First-principles data

Crystal & Space group & Functional & Remark & Alloy formation enthalpy from the Pmn21 parent compounds HfSnO$_{4}$ and HfSiO$_{4}$ [meV atom⁻¹] \\
\hline
Hf2SnSiO8 & Pm & GGA-PBE & doubtful: it includes the strain energy of another functional's geometry & 19.92 \\